First-principles data

gaseous BrF, name: bromine monofluoride / ωB97M-V//ωB97X-D3(BJ) (remark: not checked against measurements) / vertical ionization energy: 11.68 eV / first adiabatic ionization energy: 11.58 eV / vertical electron affinity: 0.89 eV / adiabatic EA: 2.34 eV
SiH2Cl2 adsorbed on the Si-terminated NbSi2(10-12) surface pre-covered by 5.2 I nm⁻², slab area 1.53 × 10⁻¹⁴ cm² per cell / rev-vdW-DF2 (remark: the surface itself rearranges) / net atoms-in-molecules (AIM) charge of the adsorbate: -0.05 e / ΔWF on adsorption: 0.05 eV / harmonic ν_max of the adsorbate: 2218 cm-1
bare HfO2(001) (monoclinic, rearranged, 5.7 HCl adsorbed per nm²), removal of one surface atom as HfCl4(g), periodic surface cell, 1.05 nm² in area / r²SCAN+rVV10 (remark: not checked against measurements; a rebuilt layer, which a real surface needn't reach; an upper bound) / energy required for removal at the least strongly held site found, any ligands being taken from the surface: 4.52 eV
CaGa in Cmcm, r2SCAN structure, axes a < c < b / r²SCAN + spin-orbit coupling + Boltzmann transport with a constant mean free path (remark: the same calculation in r2SCAN missed its lab check; the lattice has imaginary phonons at 295 K in one or more functionals; so anisotropic that a polycrystal's value can lie far from the mean) / apparent carrier concentration from the magnitude of the mean Hall coefficient at 295 K: 1.33 ×10²² cm⁻³ / μH/λ at 295 K (mean free path λ in nm): 2.56 cm²/Vs
gaseous WOS2, name: oxodisulfidotungsten / binary-encounter-Bethe (BEB) theory on Hartree-Fock orbitals with an ωB97M-V threshold (remark: not checked against measurements; Hartree-Fock's electronic state may differ from DFT's) / electron-impact TICS at 10 eV: 0.120 Å² / electron-impact TICS at 12 eV: 0.796 Å² / electron-impact TICS at 15 eV: 2.63 Å² / electron-impact TICS at 20 eV: 5.74 Å² / electron-impact TICS at 30 eV: 9.56 Å² / electron-impact TICS at 50 eV: 12.3 Å²
freestanding SnO monolayer with one O vacancy / dielectric-dependent range-separated hybrid r²SCAN (remark: an unsure charge correction; such values missed their lab check) / ε(+2/+1) − Ev: 2.12 eV / Ec − ε(+2/+1): 3.50 eV / position of the +2/+1 defect transition level relative to E_vac: -4.93 eV
wz-GaN with a cation-site La concentration of 33.3%, (0001) film, εxx = εyy = +2%, single SQS cell (Ga32La16N48), single ferroelectric domain / r²SCAN+rVV10 (remark: not checked against measurements; functionals disagree widely) / e33: 1.44 C m⁻²
aqueous cleavage of the Ge-S bond of Ge(OH)3-SGeH3 (a cluster model of sulfur-passivated germanium) by H3PO4, 3 extra explicit H2O, [etchant] = 1 M, associative pathway / LC-ωPBE-D3(BJ)/SMD//B3LYP-D4 (remark: this method missed its lab check; the change with temperature is unreliable) / log10 of the per-bond transition state theory rate in s⁻¹ at 80 °C in 1 M etchant: -1.2 / log10 of the per-bond transition state theory rate in s⁻¹ at 160 °C in 1 M etchant: -0.7
polar orthorhombic (Pca21) HfO2 with La on 3.12% of the cation sites, Al on 3.12% of the cation sites and compensating vacancies on 1.56% of the O sites, stress-free, one quasi-random Hf30LaAlO63 cell, uniform polarization reversal with the polar and spacer layers swapping roles / r2SCAN meta-GGA (remark: not checked against measurements) / energy of the polarization-reversed state with respect to the starting state, for a fixed dopant arrangement: 16.4 meV per formula unit / Psp (half the switching charge along c): 46.0 μC cm⁻²
PCl3 on α-cristobalite SiO2(101) with 2.4 trimethylsiloxy and 2.4 OH groups per nm², non-dissociative adsorption, θ = 0.61 nm⁻² / rev-vdW-DF2//r²SCAN+rVV10 (remark: not checked against measurements; distant slab atoms move, so it may depend on the cell's size; one of several forms of this termination) / adsorption energy, negative when adsorption is favourable: -0.36 eV
a-InGaZnO (In:Ga:Zn = 2:1:3), O atom (bonded to 1 In and 3 Zn; 3.94 Å from the defect) at interstitial H (charge +1; as a hydroxyl; nearest metals Zn at 2.3 Å, In at 2.3 Å, Zn at 2.4 Å, Ga at 2.7 Å and Zn at 3.0 Å) / r2SCAN meta-GGA (remark: not checked against measurements; a learned potential made the glass; without the cell's charged background, about 0.2 eV higher per unit of positive charge; with the core hole its sign may differ) / O 1s XPS binding energy shift (initial-state approximation) referenced to the mean of all O sites in the defect-free film: -0.54 eV / defect-induced initial-state shift in the O 1s binding energy of the same atom: 0.18 eV
dissociation step *Ni(PF3)2 → *Ni(PF3) + *PF3 on the (110) facet of NiAl terminated by both Al and Ni / harmonic transition-state theory on r²SCAN+rVV10//rev-vdW-DF2 (remark: the same calculation in rev-vdW-DF2 missed its lab check on barriers) / log10 of the forward rate constant in s⁻¹ at 200 °C: 6.8 / log10 of the forward rate constant in s⁻¹ at 300 °C: 7.8 / log10 of the forward rate constant in s⁻¹ at 400 °C: 8.5 / log10 kb (s⁻¹ per site, unit coverages) at 300 °C: 10.6